Computed values

compound & symmetry & functional & G [GPa] & Young's modulus of elasticity [GPa] \\
\hline
chalcopyrite ZnSiAs2 & I-42d & DFT (r2SCAN) & 49 & 121 \\